Computed values

Calculations on CaZnIrO5 in C2/c with r²SCAN shifted to the HSE06 gap yield a refractive index at long wavelengths of 2.85, an electronic permittivity of 8.10, a refractive index at 589 nm of 3.75, a birefringence at long wavelengths of 0.087, a birefringence at 589 nm of 0.693 and an onset of direct absorption at 1 per μm of 1.58 eV.
Calculations on Ag2AuPS4 in Fmm2 with r²SCAN shifted to the HSE06 gap yield a refractive index at long wavelengths of 2.56, an electronic permittivity of 6.57, a refractive index at 589 nm of 2.77, a birefringence at long wavelengths of 0.159, a birefringence at 589 nm of 0.223 and an onset of direct absorption at 1 per μm of 2.51 eV.